Calculated properties

aluminium arsenite [R-3] by r2SCAN → ε_elec from r2SCAN 3.16
CdCs2Te2 [Ibam] by r2SCAN → ε_elec from r2SCAN 4.39
MgSb2Se4 [C2/m] by r2SCAN → ε_elec from r2SCAN 9.95
CsV3O8 [P21/m] by r2SCAN → ε_elec from r2SCAN 4.13
petedunnite (ZnCaSi2O6) by r2SCAN → ε_elec from r2SCAN 3.06
MgAg2GeTe4 [I-4] by r2SCAN → ε_elec from r2SCAN 9.86
silver indium disulfide [Pna2_1] by r2SCAN → ε_elec from r2SCAN 6.42
rock-salt MgS [Fm-3m] by r2SCAN → ε_elec from r2SCAN 4.90; vs experiment: electronic permittivity = 5.11 (rock-salt)